Computed values

- orthorhombic Al1 Mn1 Zr1 (Imma): r²SCAN unscreened plasma energy of free electrons 3.36 eV, least unscreened plasma energy over polarisations 2.91 eV, lowest plasmon 16.24 eV, plasmonic quality −ε1/ε2 at 633 nm 0.12, sunlight absorbed by an opaque piece 44 %, daylight through a 10 nm film 28 %
- hexagonal La1 Mg3 (P63/mmc): r²SCAN bulk modulus 36 GPa
- Li4CuCo5O12 (C2/m): r2SCAN+U volume 8.9 Å³/atom
- RbMnAlTe3 (Cmcm): r2SCAN+rVV10 electrons per atom (filled shells, Rb 4p) 6.0, band centre from the valence band top (filled shells, Rb 4p) -12.05 eV, electrons per atom (filled shells, Mn 3d) 5.4, band centre from the valence band top (filled shells, Mn 3d) -3.60 eV, electrons per atom (filled shells, Al 3p) 1.9, electrons per atom (filled shells, Te 5s) 1.8
- tetragonal Al2 Ni1 (I4/mmm): r²SCAN mean Bader basin volume (Ni) 27.2 Å³, mean Bader basin volume (Al) 8.7 Å³
- tetragonal La2 Si2 Sn1 (P4/mbm): r²SCAN plasma frequency 3.05 eV, rms Fermi velocity 4.26 ×10⁵ m/s, resistivity times mean free path 25.9 ×10⁻¹⁶ Ω m², lowest plasma frequency 2.91 eV, highest plasma frequency 3.11 eV, resistivity times mean free path along best axis 21.7 ×10⁻¹⁶ Ω m²
- triclinic C17H14BrNO4 (P-1): r2SCAN+rVV10 shifted to the HSE06 gap refractive index at 589 nm (at 31° from b) 1.69, refractive index at 589 nm (at 59° from b) 1.98, refractive index at 589 nm (at 21° from c) 2.00
- triclinic Ba1 F8 Na2 U1 (P1): r2SCAN+U net magnetic moment 0.17 μB/atom